Computed values

Calculations on Fe-Ni-B metallic glass (16 at.% Ni and 13 at.% B, balance Fe) with r2SCAN meta-GGA (remark: a learned potential made the glass) yield a mass density of 7.65 g cm⁻³.

Calculations on Mo-Ti-P-Nb metallic glass (16 at.% Ti, 14 at.% P and 12 at.% Nb, balance Mo) with r2SCAN meta-GGA (remark: a learned potential made the glass; this method failed its lab check) yield a κe + κL at 100 K of 2.21 W/(m K), a κe + κL at 150 K of 3.15 W/(m K), a κe + κL at 200 K of 4.05 W/(m K), a κe + κL at 250 K of 4.93 W/(m K), a κe + κL at 400 K of 7.60 W/(m K) and a κe + κL at 500 K of 9.39 W/(m K).

With r2SCAN+rVV10, we obtain for a-ZrSiON (23.9 at.% Zr, 11.8 at.% Si, 50.2 at.% O and 14.1 at.% N) (remark: a learned potential made the glass) a harmonic lattice specific heat CV at 500 K of 0.607 J g⁻¹ K⁻¹ and a harmonic lattice specific heat CV at 600 K of 0.634 J g⁻¹ K⁻¹.

Calculations on substitutional tin on the lanthanum site in a-La2O3 (mean over sites) with HSE06 hybrid DFT (remark: this method failed its lab check; a learned potential made the glass) yield an effective correlation energy U for charge state 0 of -1.38 eV.